According to r²SCAN+SOC, PtSr₂Zn [P2₁/m] has an electronic DOS in a window of about ±0.2 eV centered on the Fermi energy of 0.520 states/eV per atom.